Simulation summary

formula	symmetry	case	theory	remark	computed electronic band gap [eV]	measured
Pb3SeO6	Cmcm	-	HSE06@PBE	-	3.2	-
Si2GeSn	Pmm2	-	PBE0	doubtful: the step to a band edge, which was taken from another method's bands, may not hold here	1.3	-
hcp Hf	-	uniaxial strain ∥ [11-20]: -1%	DFT (PBE)	-	0.0	unstrained Hf (hcp, P63/mmc): band gap = 0 eV (a metal, no gap)
Cu2InAlO4	P-3m1	-	HSEsol	-	1.9	-
Nb3MoN4	Pm-3m	-	DFT (PBE)	-	0.0	-
SnSiO4	P21	-	DFT (PBEsol)	-	3.1	-
Sr2ZrTiO6	P4mm	-	DFT (PBEsol)	-	2.5	-
NaHS	P21/m	under +3.6% shear between [001] and [010]	GW (G0W0@PBE)	-	5.3	-